1. chalcopyrite CuGaSe2: HISS calculated E_g (HISS) 1.86 eV, calculated HISS minimum direct gap minus fundamental gap 0.00 eV; vs measured: band gap = 1.7 eV (chalcopyrite, 298 K)
2. Zr2PtSi2 [Immm], (011) surface: r2SCAN meta-GGA surface energy per unit area 1.96 J m-2
3. thorium carbide (Th2C) [#166], (10-17) facet: r²SCAN+D4 surface energy per unit area 1.13 J m-2
4. scandium zirconium nitride (ScZr3N) [#221], isolated Sn impurity: r2SCAN meta-GGA Sn solution enthalpy -1.42 eV, solution enthalpy ΔH_sol of Sn at the solid solubility limit 0.30 eV, Sn-induced volume change per dopant atom -2.3 Å^3
5. Nb2Cr2C3 [C2/m], (001) surface, no spin: DFT (PBEsol) work function 4.39 eV
6. silicocarnotite-type Ca3O12Si3Y2: r2SCAN meta-GGA formation energy -3.46 eV atom⁻¹
7. La-Tl-Bi compound La5Tl2Bi2 [#64]: r2SCAN meta-GGA (remark: the magnetic order is undecided) maximum on-site magnetic moment 0.15 Bohr magnetons, saturation magnetic polarisation J_s 0.04 T, magnitude of the spin polarization at the Fermi level 84 %
8. GdNi2Sn [P63/mmc]: r2SCAN meta-GGA formation energy -0.47 eV atom⁻¹
9. Cl3FGe2 [#2]: HSE06 hybrid DFT calculated minimum direct band gap 4.57 eV
10. Rh2Cd2B [Cmcm]: r2SCAN meta-GGA B_0 154 GPa
11. sodium yttrium sulfide (NaYS4) [#125], (001) facet: r²SCAN+rVV10 IP 2.19 eV
12. Sc-Hf compound ScHf5 [#189], interstitial phosphorus: r2SCAN meta-GGA single-atom phosphorus binding energy in the host 1.61 eV, excess volume of the cell with one added P atom over the pristine cell 22.1 Å^3, change in total magnetization of the cell upon insertion of one P atom 0.00 Bohr magnetons
13. As3Sb4Te(001) surface [#6]: r²SCAN+rVV10 surface energy per unit area 0.29 J m-2
14. GdGa4 [Imma]: r2SCAN meta-GGA formation energy -0.43 eV atom⁻¹
15. strontium gallium nitride (Sr3Ga2N4) [#52]: the study of doping limits (r²SCAN+rVV10, against HSE06's band edges) n-type pinning energy below the CBM -0.07 eV, p-type pinning level E_pin − E_VBM 0.92 eV
16. yttrium selenide (YSe3) [#63]: r²SCAN+D4 interlayer sliding barrier 2.66 meV/Å², interlayer slip barrier (harder-to-shear interface if there are two) 2.66 meV/Å²